Within r2SCAN+U, Ra2CmMoO6 [I4/mmm] is found to have an absolute local spin moment on curium including SOC of 6.10 μ_B and an absolute local spin moment on Mo including SOC of 0.52 μ_B.
Zr5Cu4Al [P4/mmm, #123] was studied in r2SCAN, where its mean atomic volume equals 17.7 Å³/atom.